Simulation summary

At the HSE06 level, tetragonal NaCa₂PuF₈ (sodium calcium plutonium fluoride) (I4/mmm) shows a calculated least direct gap of 3.68 eV.
At the HSE06 level, PbAl4O7 (Pmn21) shows a calculated least direct gap of 5.69 eV, a calculated band gap with spin-orbit coupling of 4.79 eV and a calculated least direct gap with spin-orbit coupling of 5.27 eV.
According to HSE06, triclinic C₆H₁₃N₃O₉S₂ (P-1) has a calculated least direct gap of 4.51 eV and a calculated band gap with spin-orbit coupling of 4.51 eV.
According to HSE06, hexagonal SbTeCl (P6₃mc) has a calculated least direct gap of 1.47 eV, a calculated band gap with spin-orbit coupling of 1.17 eV and a calculated least direct gap with spin-orbit coupling of 1.22 eV.
At the r2SCAN+rVV10 level, orthorhombic C₁₃H₁₂S₂ (P2₁2₁2) shows a calculated least direct gap of 3.58 eV.
According to HSE06, monoclinic CrHCl₄ (C2/c) has a calculated least direct gap of 4.12 eV.
At the r2SCAN level, monoclinic Y₂AmF₈ (yttrium americium fluoride) (C2/m) shows a calculated least direct gap of 1.27 eV and a calculated band gap with spin-orbit coupling of 0.54 eV.
At the r2SCAN+rVV10 level, monoclinic C₁₄H₁₆Ag₂F₆N₆O₈S₂ (C2/m) shows a calculated least direct gap of 1.74 eV.
At the HSE06 level, monoclinic Ag₂HgSnSe₂S₂ (C2) shows a calculated least direct gap of 0.75 eV, a calculated band gap with spin-orbit coupling of 0.71 eV and a calculated least direct gap with spin-orbit coupling of 0.71 eV.
At the HSE06 level, rhombohedral TlSeO₄ (R32) shows a calculated least direct gap of 3.78 eV, a calculated band gap with spin-orbit coupling of 2.94 eV and a calculated least direct gap with spin-orbit coupling of 3.78 eV.
According to HSE06, triclinic C₂₄H₁₆CuF₆O₄ (P-1) has a calculated least direct gap of 3.07 eV.
At the HSE06 level, monoclinic SrS₄O₁₃ (C2/c) shows a calculated least direct gap of 7.05 eV and a calculated band gap with spin-orbit coupling of 7.05 eV.